First-principles data

We ran PET-MAD-S 1.6+D3(BJ) (machine-learned potential) on MoSTe (P-3m1) and found that its volume is 21.6 Å³/atom.
We ran HSE06@PBE on La3LuO6 (Cm) and found that its computed band gap is 5.79 eV.
When ordered In0.25Ga0.75Se (P3m1) (-0.5% biaxial strain in the (0001) plane) is calculated with HSE06@PBE, the computed smallest direct gap is 1.352 eV.
We ran PBE on Ta2W3 (Fmmm) and found that its volume is 16.8 Å³/atom.
We ran PET-MAD-S 1.6 (machine-learned potential) on TiMoRu2 (P4/mmm) (remark: without LO-TO splitting) and found that its highest zone-center phonon is 286 cm-1.
We ran PET-OMat-S (machine-learned potential) on B20 MnSi (P213) (+1% biaxial strain in the (111) plane) and found that its energy relative to the unstrained cell is 2.549 meV/atom and its mean in-plane stress, positive in tension is 3.481 GPa.
When CuInBr4 (C2/m) is calculated with SevenNet-l3i5+D3(BJ) (machine-learned potential), the volume is 26.8 Å³/atom.
We ran PBEsol on Th2AsO2I (P4mm) (remark: without LO-TO splitting) and found that its highest zone-center phonon is 456 cm-1.